Computed values

ZnTe (zinc telluride) [F4̄3m, No. 216], Cl on the Te site, M_tot = 1 μ_B at q = 0, M_tot = 0 μ_B at q = -1 / HSE06 + one-dimensional multiphonon theory (remark: one charge is never the lowest (negative U); one vibration describes it poorly; other routes probably dominate; such values missed their lab check badly, and real capture can be far faster) / direct nonradiative multiphonon hole capture cross section at T = 300 K, initial charge state -1 7.3e-23 cm² / direct nonradiative multiphonon hole capture cross section at T = 450 K, initial charge state -1 3.1e-21 cm² / hole capture coefficient Cp at 300 K by direct multiphonon capture, initial charge state -1 1e-15 cm³/s / apparent activation energy Eσ for hole capture at charge -1, from the cross-section near 300 K 0.24 eV
C dangling bond (three Si back bonds) near the interface of SiO₂ with the polar faces of 4H-SiC, 0.8 Å into the 4H-SiC from interface 2, the C face, (000-1), of 4H-SiC against SiO2, total charge 0, reaction: C-H + HCl → C-Cl + H2 / r2SCAN+rVV10 (remark: one path at one site in one model; an end point may not be fully relaxed; the reactants have a lower arrangement; the products have a lower arrangement; not checked against measurements) / total-energy change from initial to final state 4.44 eV
diamond(100)-(2×1):H, one H on each dimer atom, etch step Cl2(g) → 2 Cl (near the surface, with no covalent bond to it), with none of the surface's bonds parted (the first reaction of Cl2 near the C-C dimer bond of (*C)2(*CH)CH), 1.01 nm² supercell / HSE06-D3(BJ)//r2SCAN+rVV10 (remark: not checked against measurements) / adsorption energy of the unreacted molecule (negative = exothermic) -0.22 eV
gas-phase reaction Mo(CO)5 + HOSiH2OSiH2OH → MoH(OSiH2OSiH2OH)(CO)5, second reactant: a molecular model of a pair of neighbouring silanols; surface modeled: silica / r2SCAN-D4//ωB97X-D3(BJ) (remark: not checked against measurements; the path may end in a higher isomer of the product) / enthalpy of reaction at 298 K -9.2 kJ mol⁻¹
V_Ga near the Si₃N₄/Al₀.₂₅Ga₀.₇₅N interface on the polar faces of Al₀.₂₅Ga₀.₇₅N, interface 1 (Si₃N₄ against metal-polar (0001) Al₀.₂₅Ga₀.₇₅N), 0.7 Å into Al₀.₂₅Ga₀.₇₅N, bonded to 4 N / TASK (remark: one site in one model; includes a wider rearrangement of the stack; not converged with the cell's size; the same calculation in HSE06 missed its lab check) / (+3/+1) charge transition level above the VBM of Al₀.₂₅Ga₀.₇₅N 0.35 eV
subsurface interstitial N under the Ti(0001) surface, 1.9 N atoms/nm², most stable site up to 2.15 Å deep / rev-vdW-DF2 (remark: magnetic, but relaxed without spin) / N vibrational frequency (lowest of three modes, frozen lattice) 563 1/cm / ν_mid(N) (middle of 3 modes, fixed host) 565 1/cm / highest of the three vibrational frequencies of N (host atoms fixed) 570 1/cm
amorphous indium gallium oxide with an atomic In:Ga ratio of 3:1, O atom (of a hydroxyl; neighbours In at 2.29 Å (which has 6 O), In at 2.40 Å (6 O), In at 2.44 Å (6 O); H at 0.981 Å; 0.98 Å from the defect) at interstitial H (charge +1; as a hydroxyl; nearest metals In at 2.5 Å, In at 2.7 Å, In at 2.9 Å, In at 3.2 Å and In at 3.3 Å), broadening width 1 eV, energies corrected to reproduce the experimental peak in ZnO / LAK with a full core hole on r2SCAN geometries (remark: not checked against measurements; a learned potential made the glass) / O K-edge absorption intensity at the top of peak 1 of 2 (as a cross section) 1.32 Mb / O K-edge XANES peak height (absolute cross section, 2nd of 2 peaks) 1.05 Mb
rutile stannic oxide [P4₂/mnm, No. 136], Ga-Nb pair (Ga_Sn–Nb_Sn), charge +1, spin 1/2, about Cs symmetry, nucleus: Sn with 6 O at 2.06 to 2.07 Å, 4.67 Å from the atom with the most spin / PBEsol on HSE06 geometries / integrated spin magnetization in the atom's Voronoi volume -0.001 electrons
zinc-blende GaAs [F-43m], Se on As's site next to Sn on Ga's site, charge 0, atom: As with 3 Ga at 2.42 to 2.44 Å and 1 Sn at 2.68 Å, 2.7 Å from the defect / r2SCAN / QTAIM atomic charge of As in the ground state -0.70 e / As Bader charge variation ΔQ with respect to the perfect lattice -0.03 e
gas-phase ligand exchange TiCpCl3 + SiH3N(CH3)2 → Ti(N(CH3)2)CpCl2 + SiH3Cl / PW6B95-D3(BJ)//ωB97X-D3(BJ) (remark: not checked against measurements) / singlet TS enthalpy relative to isolated reactants (T = 298 K) 45.5 kJ mol⁻¹
zinc-blende cadmium telluride, vacancy-H pair (V_Te–Hᵢ), charge -1, atom: Cd with 1 Cd at 2.77 Å and 3 Te at 2.94 to 3.25 Å, 2.2 Å from the defect / r2SCAN (remark: the vacancy's electrons may be shared out unevenly) / QTAIM atomic charge of Cd in the ground state 0.37 e / Cd Bader charge variation ΔQ with respect to the perfect lattice -0.23 e
Ru(acac)2(CO)2 adsorbed on Ru(0001) precovered with 15.7 Zn per nm², 1.59 nm² cell, acac: acetylacetonate / rev-vdW-DF2 / maximum C–C bond distance in the adsorbate 1.51 angstrom / d_max(Ru-O) within the adsorbate 2.07 angstrom / d_max(C-O) within the adsorbate 1.28 angstrom / d_max(Ru-C) within the adsorbate 1.87 angstrom
transition state in the aqueous cleavage of the Cd-S bond of Cd(OH)(H2O)2-SH (a cluster model of CdS) by H3PO4, 3 further explicit waters, etchant at 1 mol/L, direct path with no adduct; at this point: 2 Cd-O bonds form and Cd-S breaks / ωB97M-V/SMD//B3LYP-D4 / Wiberg bond index of the Cd–S bond to the leaving group 0.08 / charge of the central Cd in Knizia's intrinsic atomic orbital scheme 1.57 e / IAO atomic charge on the departing S atom -0.78 e
polar orthorhombic (Pca21) ZrO2 with La on 6.25% of the cation sites and compensating vacancies on 1.56% of the O sites, (111) film at -2% biaxial strain, one quasi-random Zr30La2O63 cell, uniform polarization reversal through the tetragonal structure / HSE06 on r2SCAN+rVV10 geometries (remark: not checked against measurements; the tetragonal structure is distorted; the reversed state isn't stable) / energy barrier to attain the tetragonal phase 4.8 meV per formula unit
Si–Si bond-breaking reaction of OH⁻ with SiH₃-SiH₃, a cluster model for silicon, in water, extra explicit waters: 6, etchant: 1 M, mechanism: associative / PBE0-D3(BJ)/SMD//B3LYP-D4 (remark: this method missed its lab check) / free energy of the pre-reaction complex with respect to the isolated reactants at 25 °C 25.4 kJ mol⁻¹ / Gibbs free energy of the first transition state (Si-O bond formation and H transfer) relative to the separated reactants at 25 °C 49.3 kJ mol⁻¹ / Gibbs free energy of the first intermediate (adduct) relative to the separated reactants at 25 °C 40.4 kJ mol⁻¹ / G_rel of the second TS (Si–Si bond rupture, 25 °C, zero at the isolated reactants) 48.2 kJ mol⁻¹ / ΔG(separated reactants → Int2) at 25 °C, with the bond cleaved and a new substituent on the central atom 32.1 kJ mol⁻¹ / free energy of the third activated complex (H transfer) relative to the sum of the individual reactant free energies at 25 °C 29.2 kJ mol⁻¹
Ge (Fd-3m) with O on 0.781% of the Ge sites (3.4×10²⁰ cm⁻³), periodic array of neutral dopants, at the undoped r2SCAN lattice, site symmetry mm2, no spin-orbit coupling, conduction band edge taken at L / TASK on r2SCAN geometries (remark: not checked against measurements; another form is close in energy, and other methods may prefer it; its carriers are neither clearly free nor bound) / dopant-induced shift of the lowest CBM sublevel -0.144 eV / spectral weight of the lowest level of the split conduction band edge 13 % / E(2nd-lowest split CBM level, doped) − E_CBM(undoped) -0.034 eV / spectral weight of the second-lowest CBM-derived level 9 % / energy shift upon doping of the third-lowest level of the split conduction band minimum 0.036 eV / spectral weight of the third-lowest level into which the conduction band edge splits 25 %
PdSi [Pnma], free-standing 0.93 nm diameter [001] nanowire, 28 atoms per repeat, as Pd14Si14 / PBEsol on rescaled r2SCAN geometries (remark: not checked against measurements; partly reconstructed from the ideal cut) / excess energy with respect to bulk at 0 K 0.685 eV/atom / effective surface energy γ_eff at 0 K (excess energy per nominal area) 1.74 J/m²
4H-SiC [P63mc], La on C's site, 4H polytype, hexagonal (h) C site, charge +3, La relaxed off the site / PBEsol (partly with r2SCAN force constants) + T-matrix (remark: not checked against measurements; the defect's scattering is probably a little low; a charged defect's resonance can depend on the cell's size; from a small supercell, whose images affect the defect strongly) / lowest resonant phonon-scattering frequency, sharp or broad, from the scattering phase shifts 2.5 THz
clean (111) face of In₂O₃ in the bixbyite structure, etch step CF3I(g) → CF3 (on 1 O) + I (on 3 In) (CF3I breaking its C-I bond), cell area 1.78 nm² / r2SCAN+rVV10 / iodine–carbon separation in the transition state for the bond that breaks 2.85 angstrom / lower limit of the transition-state imaginary vibrational frequency 224 1/cm
Si₀.₅Ge₀.₅(100)-(2×1):H (one H bonded to each dimer atom), band of the symmetric C-H stretch of CH3 bonded to N (2 modes per cell) at the reacting site after the step Si-H* + Hf(NEtMe)4 → Si-Hf(NEtMe)3* + HNEtMe, 1.2 nm² surface cell / rev-vdW-DF2 (remark: one random arrangement of the alloy; the product may have lower forms) / harmonic vibrational frequency (intensity-weighted average) 2852 1/cm
amorphous HfO2 with 6.7 OH per nm², Ta atom (bonded to 5 F, and to 2 O of the surface) of intact adsorbed TaF5, coverage 0.84 per nm² / r2SCAN ΔSCF on r2SCAN+rVV10 geometries (remark: not checked against measurements; one small patch, and a learned potential made the glass; less sure for a transition metal in a compound) / initial-state term of ΔEB(Ta 4f7/2) relative to Ta attached to 5 F in TaF₅ gas -1.38 eV
a-InGaZnO (In:Ga:Zn = 4:1:1), O atom (bonded to 2 In and 1 Ga; 3.82 Å from the defect) at interstitial H (charge -1; as a hydroxyl; nearest metals Zn at 2.3 Å, In at 2.6 Å, In at 2.6 Å, Zn at 2.9 Å and In at 3.0 Å) / r2SCAN (remark: not checked against measurements; a learned potential made the glass; it may ionize in a larger cell; metals trap two of the electrons, and in HSE06 such forms are almost never as stable as charge +1; without the cell's charged background, about 0.2 eV higher per unit of positive charge; with the core hole its sign may differ) / O 1s binding energy shift in the initial-state approximation, relative to the O mean in the pristine film -0.35 eV / initial-state O 1s core-level binding energy shift relative to the same atom in the defect-free structure -0.12 eV
Cu (copper) [Fm3̄m, No. 225], random substitution of copper by tantalum, 5.8 defects per 100 lattice sites, static lattice, directionally averaged / r2SCAN + Kubo-Greenwood on PBEsol geometries / ρ0 85.2 micro-ohm cm / residual resistivity per unit defect concentration 15 μΩ cm per % of sites
additional Cl atom in a-Ru₃₇Ta₃₇N₂₆, in one cell, at the most stable site, with nearby atoms N 2.64, Ta 2.64, Ta 2.66, Ta 2.69, N 2.77, Ta 2.82, N 2.88, N 2.89, N 2.90, Ta 2.92, Ta 3.36 Å away / r2SCAN (remark: a learned potential made the glass) / Cl vibrational frequency (frozen host, lowest of three modes) 180 1/cm / ν2 of Cl (fixed host, ν1 ≤ ν2 ≤ ν3) 214 1/cm / highest of the three Cl vibrational frequencies with host atoms fixed 293 1/cm